Computed values

Crystal & Symmetry & System & Functional & Work function [eV] \\
\hline
Zr2WOs3 & R-3m & (12-32) surface & DFT-r2SCAN & 3.93 \\
TiTaN2 & P6_3/mmc, no. 194 & (10-10) surface plane & DFT-r2SCAN & 3.64 \\
B2 TiRu & Pm-3m, no. 221 & (221) surface plane & DFT-r2SCAN & 3.94 \\
Zr3Si & P4_2/n, no. 86 & (110) surface plane & DFT-r2SCAN & 3.34 \\
ScFeB2 & Pnma, no. 62 & (201) surface plane & DFT-r2SCAN & 3.92 \\
ThHf2ZrN4 & R-3m, no. 166 & (01-15) surface plane & DFT-r2SCAN & 2.84 \\
pyrochlore Y2Ir2O7 & - & (110) surface plane & DFT-r2SCAN & 4.46 \\
Ti2Os4SnSi & P4/mmm, no. 123 & (112) surface plane & DFT-r2SCAN & 4.55 \\
Co3AlSi5 & C2/c, no. 15 & (11-2) surface plane, NSP calculation & DFT-r2SCAN & 4.97 \\
Ti12Ta6Sn5C12Sb4 & P-62m, no. 189 & (0001) surface plane & DFT-r2SCAN & 5.01 \\
TlScHf2N2 & P6_3/mmc, no. 194 & (10-10) surface plane & DFT (LDA) & 3.78 \\
OsBeSi & Pnma, no. 62 & (210) surface plane & DFT-r2SCAN & 4.88 \\
Ta15C13 & C2/m & (133) surface & DFT-r2SCAN & 3.58 \\
Na14Li & I4/m, no. 87 & (110) surface plane & DFT-r2SCAN & 2.62 \\
Ba3NTe & Cmcm, no. 63 & (100) surface plane & DFT-PBEsol & 2.13 \\
CaNi2As2 & I4/mmm, no. 139 & (102) surface plane, NSP calculation & DFT-r2SCAN & 4.26 \\